Computed values

## isolated Pt adatom at the B-type step (triangular microfacet) on Os(0001)
RPBE results
remark: the same calculation in r2SCAN+rVV10 missed its lab check on metal adatoms
energy change on adsorbing a free atom at the step's foot (negative if bound): -5.359 eV

## a single Hf adatom at a close-packed step of Ta(110)
r²SCAN+rVV10 results
remark: this method missed its lab check on metal adatoms; the slab's magnetism may be an artefact
energy change on adsorbing a free atom at the step's foot (negative if bound): -7.054 eV

## isolated Bi adatom at the B-type step (triangular microfacet) on Ag(111)
r²SCAN+rVV10 results
remark: this method missed its lab check on metal adatoms
energy change on adsorbing a free atom at the step's foot (negative if bound): -3.230 eV

## isolated Bi adatom at a close-packed step edge of Pt(100)
PBEsol results
remark: the same calculation in r2SCAN+rVV10 missed its lab check on metal adatoms
energy change on adsorbing a free atom at the step's foot (negative if bound): -5.531 eV